{"formula": "Cd1 Mg1 Se2", "sg": "R3m", "case": "same cell size and shape as MgZnSe₂", "xc": "PET-MAD-S 1.6 (machine-learned potential)", "frequency of the lowest Γ-point optical mode (negative values denote imaginary frequencies) [1/cm]": 26.72}
{"formula": "VS2", "sg": "P-3m1", "case": "+1.2% biaxial strain in the (0001) plane", "xc": "PBE+D3(BJ)", "frequency of the lowest Γ-point optical mode (negative values denote imaginary frequencies) [1/cm]": 248.7}
{"formula": "Al1 Ga3 P4", "sg": "P4̄3m", "xc": "GGA-PBEsol", "frequency of the lowest Γ-point optical mode (negative values denote imaginary frequencies) [1/cm]": 96.32, "orientationally averaged electronic relative permittivity εr,∞": 10.02, "zero-frequency electronic refractive index (directional average)": 3.165, "refractive index difference ne − no": 0.000}
{"formula": "Hf2VC3", "sg": "P-3m1", "xc": "SevenNet-l3i5 (machine-learned potential)", "frequency of the lowest Γ-point optical mode (negative values denote imaginary frequencies) [1/cm]": 109.8}
{"formula": "2H-WSe₂", "sg": "P6₃/mmc", "case": "biaxial ε∥ = -3.6%, (0001) plane", "xc": "r2SCAN+D3(BJ)-ATM", "frequency of the lowest Γ-point optical mode (negative values denote imaginary frequencies) [1/cm]": 20.97}
{"formula": "Bi1 Na1 S2", "sg": "R3̄m", "case": "biaxial ε∥ = -1.6%, (0001) plane", "xc": "GGA-PBEsol", "frequency of the lowest Γ-point optical mode (negative values denote imaginary frequencies) [1/cm]": 97.45, "orientationally averaged electronic relative permittivity εr,∞": 8.574, "zero-frequency electronic refractive index (directional average)": 2.928}
{"formula": "V2ZrSnH2", "sg": "Pmm2", "xc": "PET-OMat-S (machine-learned potential)", "remark": "doubtful", "frequency of the lowest Γ-point optical mode (negative values denote imaginary frequencies) [1/cm]": 99.65}
{"formula": "antiperovskite Ca₃SnO", "case": "biaxial ε∥ = +0.75%, (001) plane", "xc": "GGA-PBE", "frequency of the lowest Γ-point optical mode (negative values denote imaginary frequencies) [1/cm]": 106.8}
{"formula": "Bi1 Cu3 Mn3 Sb2", "sg": "P3m1", "xc": "SevenNet-0 (machine-learned potential)", "frequency of the lowest Γ-point optical mode (negative values denote imaginary frequencies) [1/cm]": 26.80}
{"formula": "Re1 Ta1", "sg": "Cmmm", "case": "uniaxially strained by +1% along [010], zero transverse strain", "xc": "DFT-LDA", "frequency of the lowest Γ-point optical mode (negative values denote imaginary frequencies) [1/cm]": 140.5}
{"formula": "wurtzite InAs", "sg": "P63mc", "xc": "GGA-PBE", "frequency of the lowest Γ-point optical mode (negative values denote imaginary frequencies) [1/cm]": 38.19}
{"formula": "Cs2Pb2I3Br3", "sg": "Pmm2", "xc": "SevenNet-l3i5 (machine-learned potential)", "frequency of the lowest Γ-point optical mode (negative values denote imaginary frequencies) [1/cm]": -36.63}